First-principles data

When K3MoO3F3 [R3] is calculated with MACE-MPA-0 (machine-learned potential), the min. optical phonon freq. at Γ (imag. as negative) is 80.49 cm^-1.

We ran MACE-MPA-0 (machine-learned potential) on Gd5AsSb4 [I4/mmm] and found that its second-order elastic constant C44 is 21.96 GPa, its Poisson's ratio from the Hill-averaged bulk and shear moduli is 0.255, its longitudinal acoustic velocity (polycrystalline average) is 3.716 km/s, its transverse sound velocity vt of the polycrystalline aggregate is 2.130 km/s and its elastic Debye temperature θD is 227.2 K.

We ran GW (G₀W₀@PBE) on BiCuLa2S5 [#46] and found that its computed Eg^dir is 2.348 eV.

We ran PBEsol on Y3CdN [#221] and found that its compression modulus is 88 GPa.

When Ca4N2ClI [#166] ((11-20) plane strained biaxially by -1.2%) is calculated with SevenNet-l3i5 (machine-learned potential), the min. optical phonon freq. at Γ (imag. as negative) is 56.99 cm^-1.

When Cs2TiSe3 [Cmcm] is calculated with DD-r²SCANH, the computed electronic band gap is 2.48 eV.

We ran SCAN+rVV10 on InMg2AgO4 [#121] and found that its computed Eg^dir is 0.914 eV.

When Pd3RhSc4 [#123] is calculated with vdW-DF3-opt1, the formation energy from the elements is -0.96 eV/atom.